KGd2NbO6 [C2/m]
functional: r²SCAN
mean electron mass: 5.10 m_e

monoclinic Sn<sub>2</sub>NaK<sub>3</sub>O<sub>6</sub> [C2/m]
functional: r²SCAN
mean electron mass: 0.38 m_e

monoclinic V<sub>3</sub>ZnO<sub>8</sub> [P2<sub>1</sub>/m]
functional: r2SCAN+U
mean electron mass: 3.90 m_e

rock-salt PbPo
functional: r2SCAN+rVV10
mean electron mass: 0.12 m_e

delta-GaSe
functional: r2SCAN+rVV10
mean electron mass: 0.29 m_e
lab value: GaSe (phase not stated): electron mass = 0.3 m_e (along c, direct-gap conduction band minimum)

rhombohedral Ni<sub>2</sub>Ra<sub>2</sub>KF<sub>9</sub> [R3m]
functional: r2SCAN+U
mean electron mass: 10.00 m_e

triclinic C<sub>14</sub>H<sub>14</sub>O<sub>2</sub> [P-1]
functional: r2SCAN+rVV10
mean electron mass: 3.10 m_e

monoclinic TlKRb<sub>2</sub>Cl<sub>6</sub> [P2<sub>1</sub>/c]
functional: r2SCAN+rVV10
mean electron mass: 1.40 m_e

trigonal ZrCr<sub>2</sub>O<sub>8</sub> [P-3m1]
functional: r2SCAN+rVV10
mean electron mass: 1.40 m_e

monoclinic Mn<sub>3</sub>Na<sub>3</sub>GeO<sub>8</sub> [C2/m]
functional: r2SCAN+U
mean electron mass: 1.90 m_e

triclinic AmVSiO5 [P-1, no. 2]
functional: r2SCAN+U
mean electron mass: 12.00 m_e

monoclinic Pu<sub>2</sub>SrRb<sub>3</sub>O<sub>9</sub> [Cm]
functional: r²SCAN
mean electron mass: 8.80 m_e